When ordered NbAs0.25P0.75 in Cm is calculated with r²SCAN+D3(BJ)+SOC, the DOS within ~0.4 eV of EF is 0.241 states/eV per atom.
When a neutral Ga-on-Au antisite in Y3Au2Ga in P4/mmm (24-atom cell) is calculated with DFT (PBEsol), the DOS within ~0.4 eV of EF is 0.679 states/eV per atom.